Computed values

Compound & Space group & Functional & Remark & Energy of mixing from Ba3As2Bi and Ba3As2Sb in the P-62m structure [meV/atom] \\
\hline
Ba6As4BiSb & P31m & WC & doubtful: it includes the strain energy of another functional's geometry & 0.610 \\